compound & symmetry & system & functional & remark & result \\
\hline
Mo3S2Se4 & - & substitutional As impurity at the S site (AsS) (site 2 of 2) in a sheet, As doping level: 16.7% & r²SCAN & doubtful & ionisation energy 5.49 eV \\
silver titanium selenide (Ag4TiSe4) & I-42m, no. 121 & substitutional In impurity at the Ti site (InTi), sublattice concentration 1/4 & HSE & - & calculated largest Eg near the Fermi energy 1.438 eV; calculated gap between the highest occupied and lowest unoccupied levels 0.000 eV \\
PtCuAl intermetallic & - & (110)-oriented film, about 8 Å thick, with cobalt in place of the outermost copper & HSE & - & magnetic moment 0.41 μ_B/atom \\
OsClBr3 & Cc, no. 9 & neutral Os vacancy (VOs), 30 atoms/cell & HISS & - & calculated largest Eg near the Fermi energy 1.407 eV; calculated gap between the highest occupied and lowest unoccupied levels 1.407 eV; total spin moment per cell 12 μB; highest spin magnetic moment among all atomic sites 1.898 μB \\
Nb5Te & Cmmm & - & HSE & - & mean density of states in a window of roughly ±0.2 eV centred on EF 0.494 states/eV per atom \\
RuSi7Ge8 & P-4m2 & far pair & MACE-MPA-0 (machine-learned potential) & - & pair binding energy (negative = bound) -0.059 eV \\
CaRh6Ge3Sb & P-6m2, no. 187 & substitutional Si impurity at the Ge site (SiGe), sublattice concentration 1/9 & HSE & - & mean density of states in a window of roughly ±0.4 eV centred on EF 0.260 states/eV per atom \\
Ir2RhNiAl4 intermetallic & P4mm, no. 99 & - & GGA-PBEsol & - & mean density of states in a window of roughly ±0.4 eV centred on EF 0.324 states/eV per atom \\
Y2AgAl8 intermetallic & P4/mmm, no. 123 & neutral Y vacancy (VY), 33-atom cell, μi = μi(pure element) & mBEEF & doubtful: it includes the strain energy of another functional's geometry & defect formation enthalpy ΔHf 2.19 eV \\
vanadium aluminium carbide MAX phase & P63/mmc, no. 194 & substitutional Mo impurity at the Al site (Mo_Al), sublattice concentration 1/8 & OFR2 & - & mean density of states in a window of roughly ±0.4 eV centred on EF 0.576 states/eV per atom \\
Ga3Al5P5As3 & Cm, no. 8 & substitutional Si impurity at the Al site (SiAl) (site 2 of 5), Si doping level: 10% & r²SCAN & - & unit-cell edge length a 25.51 angstrom; unit-cell edge length b 3.930 angstrom; c lattice constant 6.779 angstrom; average distance from the dopant site to its 4 nearest neighbors 2.335 angstrom; relative change in volume per atom -0.689 % \\
BaCaAsF & - & (101)-oriented film, ~8 Å thick, indexed on the ordered crystal's axes & sX-LDA & - & calculated min. direct gap 1.683 eV \\